| formula | symmetry | system | method | remark | result | measured |
|---|---|---|---|---|---|---|
| NiP2SnSe6 | C2 | - | r²SCAN+rVV10 | - | maximum spin magnetic moment on a single atom 1.314 μ_B | - |
| CsMnSe2O8 | C2 | - | PBE+U | - | maximum spin magnetic moment on a single atom 3.940 μ_B | - |
| CoCaCr4O8 | F-43m | - | hybrid DFT (HSE06) | not the ground state | maximum spin magnetic moment on a single atom 2.918 μ_B | - |
| rutile-type NiF2 | - | -0.8% [110] uniaxial strain | DFT (PBEsol) | - | maximum spin magnetic moment on a single atom 1.614 μ_B; elastic strain energy 0.462 meV per atom; tension-positive uniaxial stress -1.494 GPa | unstrained NiF2 (tetragonal, P42/mnm): ordered moment = 2 μB (for Ni, 23 K) |
| Sr2Co2SnO7 | P-421m | - | DFT (r2SCAN) | - | maximum spin magnetic moment on a single atom 2.870 μ_B | - |
| Ba2MnSeO6 | R-3m | - | PBE+U | - | maximum spin magnetic moment on a single atom 4.500 μ_B | - |
| GdAg3P3 | Cmcm | - | PBE+U | - | maximum spin magnetic moment on a single atom 6.890 μ_B | - |
| Ba4FeVO8 | Cmmm | - | PBE+U | - | maximum spin magnetic moment on a single atom 4.260 μ_B | - |
| Zr2FeSe2S2 | Cm | +1% (001) biaxial strain | DFT-LDA | - | maximum spin magnetic moment on a single atom 2.438 μ_B | - |
| Ca2LaMn3O7 | Pmmm | - | DFT (r2SCAN) | - | maximum spin magnetic moment on a single atom 4.050 μ_B | - |
| Na4BiVO6 | C2/c | - | DFT (r2SCAN) | - | maximum spin magnetic moment on a single atom 1.650 μ_B | - |
| Bi2FeAlO6 | R3 | +1.5% (0001) biaxial strain | DFT-LDA | - | maximum spin magnetic moment on a single atom 4.084 μ_B | - |